Formula  Symmetry  System  Functional  Ionization energy [eV]
Rb1 Rh1 S2  R-3m  (10-14)-oriented surface  r2SCAN+rVV10  3.68